Simulation summary

r²SCAN+rVV10 gives COS/a-Al2O3 with 7.2 surface OH groups per nm² (associative (non-dissociative) adsorption at 0.90 nm⁻²) (remark: one small patch, and a learned potential made the glass; the surface is metastable, as it has a lower form) an energy cost of deforming the surface to its adsorbed geometry of 0.02 eV, a ΔE_def of the adsorbate of 0.00 eV, a ΔE_int of the deformed adsorbate and slab of -0.49 eV, a nonlocal dispersion contribution to the adsorption energy of -0.23 eV, a ΔZPE_ads of 0.02 eV and a harmonic wavenumber of the highest-frequency adsorbate mode of 2105 cm^-1. r²SCAN+rVV10 predicts that H2S on the clean Ti-terminated TiN(111) surface (associative (non-dissociative) adsorption at 1.08 nm⁻²) (remark: the slab's magnetism is unchecked; the slab's magnetism is probably much exaggerated; at best metastable, as a reacted form is lower in r2SCAN+rVV10) has an energy cost of deforming the surface to its adsorbed geometry of 0.02 eV, a ΔE_def of the adsorbate of 0.02 eV, a ΔE_int of the deformed adsorbate and slab of -1.49 eV, a nonlocal dispersion contribution to the adsorption energy of -0.21 eV, a ΔZPE_ads of 0.08 eV and a harmonic wavenumber of the highest-frequency adsorbate mode of 2387 cm^-1. r²SCAN+rVV10 gives N2 on alpha-cristobalite SiO2(101) bearing 4.9 surface Si-CH3 groups per nm² (associative (non-dissociative) adsorption at 0.61 nm⁻²) an energy cost of deforming the surface to its adsorbed geometry of 0.00 eV, a ΔE_def of the adsorbate of 0.00 eV, a ΔE_int of the deformed adsorbate and slab of -0.10 eV, a nonlocal dispersion contribution to the adsorption energy of -0.08 eV, a ΔZPE_ads of 0.01 eV and a harmonic wavenumber of the highest-frequency adsorbate mode of 2428 cm^-1. r²SCAN+rVV10 predicts that SiPh(OMe)3 adsorbed on Si(100)-(2×1), with one OH and one H on each dimer, and every OH on the same side of the row (associative (non-dissociative) adsorption at 0.42 nm⁻²) has an energy cost of deforming the surface to its adsorbed geometry of 0.22 eV, a ΔE_def of the adsorbate of 0.11 eV, a ΔE_int of the deformed adsorbate and slab of -1.24 eV and a nonlocal dispersion contribution to the adsorption energy of -0.46 eV. r²SCAN+rVV10 predicts that CO2/a-HfO2 with 6.7 surface OH groups per nm² (associative (non-dissociative) adsorption at 0.84 nm⁻²) (remark: one small patch, and a learned potential made the glass; at best metastable, as a reacted form is lower in r2SCAN+rVV10) has an energy cost of deforming the surface to its adsorbed geometry of 0.01 eV, a ΔE_def of the adsorbate of 0.01 eV, a ΔE_int of the deformed adsorbate and slab of -0.51 eV, a nonlocal dispersion contribution to the adsorption energy of -0.20 eV, a ΔZPE_ads of 0.02 eV and a harmonic wavenumber of the highest-frequency adsorbate mode of 2400 cm^-1. r²SCAN+rVV10 gives Ti(OMe)4 adsorbed on β-Si3N4(0001) with 6.0 NH2 and 6.0 NH per nm² (coverage 0.67 per nm², intact) an energy cost of deforming the surface to its adsorbed geometry of 0.33 eV, a ΔE_def of the adsorbate of 0.54 eV, a ΔE_int of the deformed adsorbate and slab of -1.87 eV and a nonlocal dispersion contribution to the adsorption energy of -0.46 eV. r²SCAN+rVV10 gives isobutene adsorbed on bare Cu(111) (associative (non-dissociative) adsorption at 1.14 nm⁻²) an energy cost of deforming the surface to its adsorbed geometry of 0.09 eV, a ΔE_def of the adsorbate of 0.10 eV, a ΔE_int of the deformed adsorbate and slab of -0.89 eV and a nonlocal dispersion contribution to the adsorption energy of -0.40 eV.